Computed values

[r2SCAN] CuPt-ordered InGaSb2, Pb_{In} center, 1 out of 7 (remark: doubtful): substitution energy = 0.9 eV